Task: estimate the DFT-LDA result for ScB4N5 (R3m).
Answer: electron effective mass 2.80 m_e

Task: estimate the rev-vdW-DF2 result for ordered AlTe₀.₅Se₀.₅ (P6₃mc, No. 186).
Answer: electron effective mass 0.43 m_e

Q: What does PBE+D4 give for ordered Al₀.₅Ga₀.₅P (P3m1, No. 156) (remark: doubtful: the k-points may have missed a band edge, or a crossing of bands)?
A: The electron effective mass is 0.16 m_e.

Q: What does revPBE+D3(BJ) give for ordered GaP₀.₇₅As₀.₂₅ (Cm, No. 8) (uniaxially strained by +3% along [010], zero transverse strain)?
A: The electron effective mass is 0.08 m_e.

Q: What does DFT (PBEsol) give for Cs₆CuAgO₂ (P6̄m2, No. 187)?
A: The electron effective mass is 0.56 m_e.

Task: estimate the DFT (PBEsol) result for HfSiO4 (P21/c).
Answer: electron effective mass 1.34 m_e

Q: What does vdW-DF-C09 give for antifluorite Li₂Te?
A: The electron effective mass is 0.36 m_e.

Task: estimate the PBEsol+D3 result for double perovskite Cs2AgInF6 (Fm-3m).
Answer: electron effective mass 0.42 m_e